Simulation summary

Q: What does DFT (r2SCAN) give for Ga2Al3 (space group C2/m) (-3.6% biaxial strain in the (001) plane)?
A: The density of states within about 0.2 eV of the Fermi level is 0.388 states/eV per atom.